First-principles data

With PBE, we obtain for the InGaAsBi(11-20) surface in No. 160 (d_slab = 13.2 Å) an ionization potential (IP) of 4.23 eV.
Calculations on a Se atom occupying a Cl lattice site in CsHClF in No. 46 (1/8 substitution) with LDA yield a total spin magnetic moment of the cell of 1 μ_B and a largest single-site spin moment (m_max) of 0.212 μ_B.
Calculations on GaAlB2N4 in No. 8 with PBE0@PBE yield a calculated max. energy gap near E_F of 6.073 eV and a calculated E_LUMO − E_HOMO of 6.073 eV.
Calculations on an As atom occupying a Se lattice site in a sheet of VSe2 (vanadium selenide) (x_As = 12.5%) with PBE yield a density of states N(E) averaged over approximately E_F ± 0.4 eV of 0.611 states/eV per atom, a DOS spin polarization near E_F of 9.15 %, a total spin magnetic moment of the cell of 2.511 μ_B and a largest single-site spin moment (m_max) of 0.757 μ_B.
Experiment gives bulk InP (sphalerite, F-43m) a band gap of 1.35 eV (at Γ). With HSE06@PBE, we obtain for the zincblende InP(110) surface (d_slab = 10.4 Å) a calculated band gap of 1.69 eV.
With MACE-MPA-0 (machine-learned potential), we obtain for Si5C3SnGe in No. 8 an E_f of 0.16 eV/atom.
Calculations on neutral Al on the Sb site in InAlNSb in No. 160 (periodic cell with 28 atoms) with LDA yield an average outward breathing displacement of the defect's nearest neighbours of -0.163 Å and a largest displacement magnitude among host-lattice atoms of 0.643 Å.
With PBE, we obtain for a neutral Pt vacancy in NiAs-type PtSn in P63/mmc (32-atom cell) a density of states N(E) averaged over approximately E_F ± 0.4 eV of 0.408 states/eV per atom.
With PBE, we obtain for a sheet of Sc4Sb4SeS5Te6 (remark: doubtful: it includes the strain energy of another functional's geometry) an E_f of -0.80 eV/atom.
With r2SCAN, we obtain for a neutral S-on-W antisite (site 1 of 2) in a sheet of NbW2S6 (27-atom cell) a density of states N(E) averaged over approximately E_F ± 0.4 eV of 0.358 states/eV per atom.
Calculations on cubic CoSe2 in Pa-3 with PBEsol yield a magnetic moment of 0.17 Bohr magnetons per atom.
Calculations on the (100) surface of CdZnO2 in Pmn21 (6.8 Å film) with PBEsol yield a calculated band gap of 0.91 eV.